First-principles data

Crystal; Symmetry; Method; V/N [Å3/atom]
La2TiNbO3N3; R3; r2SCAN; 12.9
NbVO5; P4/nmm; r2SCAN; 13.3
BiCuTe; Pnma; r2SCAN+rVV10; 29.6
Na4Pd2O; Pmma; r2SCAN; 17.5
HfMo2O8; P-3m1; optB86b-vdW; 16.0
Al8C5S2; P-3m1; HSE06; 14.2
LiMg6InO8; Fm-3m; r2SCANh; 9.6
Ca3NiN; Cmcm; r2SCAN; 21.0